Compound & Symmetry & System & Theory & Formation enthalpy [eV] \\
\hline
wurtzite SnC & P6$_3$mc, No. 186 & neutral $\mathrm{Sn_{i}}$, C-rich environment, 36 atoms per supercell & MACE-MPA-0 (machine-learned potential) & 3.69 \\